{"formula": "γ-SnF2", "sg": "P41212", "case": "(001) surface, 6.2 Å film", "xc": "HSE06@PBE", "theoretical min. direct gap [eV]": 4.215}
{"formula": "θ-Al2O3", "sg": "C2/m, #12", "case": "N atom occupying an O lattice site (site 2 of 3), 8.33% N doping", "xc": "PBEsol", "net spin magnetic moment per cell [μB]": 0.999, "max. atomic spin moment ms [μB]": 0.525}
{"formula": "(010)-oriented cotunnite-type CaH2 surface", "sg": "Pnma, #62", "case": "7.1 Å thick layer", "xc": "SCAN", "remark": "doubtful: it includes the strain energy of another functional's geometry", "surface energy [J m-2]": 0.74}
{"formula": "(101)-oriented tetragonal Ni1 Zr2 surface", "sg": "I4/mcm, #140", "case": "8.0 Å thick layer", "xc": "PBE", "remark": "doubtful: it includes the strain energy of another functional's geometry", "surface energy [J m-2]": 1.92}